DFT results

According to CHGNet 0.3.0 (machine-learned potential), BST50 [#107] (remark: doubtful: the cell and its end members may not have kept one structure) has an excess enthalpy over a mechanical mixture of P4mm BaTiO3 and P4mm SrTiO3 of 3.069 meV per atom.